Computed values

NaAgCdSiO4 (I-4); r2SCAN; theoretical density: 5.050 g/cm^3; average nearest-neighbor distance: 1.875 Å; lattice parameter a: 4.666 Å; c-axis length: 10.13 Å; mean bond length between the Si site and its 4 nearest neighbours: 1.642 Å
Hg2Cd2Se3Te (P-4m2); r2SCAN; theoretical density: 6.714 g/cm^3; average nearest-neighbor distance: 2.693 Å; lattice parameter a: 4.436 Å; c-axis length: 12.45 Å; mean bond length between the Cd site and its 4 nearest neighbours: 2.667 Å